{"formula": "Nb4N5", "sg": "I4/m", "case": "Al_i defect", "xc": "r2SCAN meta-GGA", "volume that one added Al atom takes up [Å³]": 3.1, "change of the cell's net moment with one Al atom added [μB]": 0.00}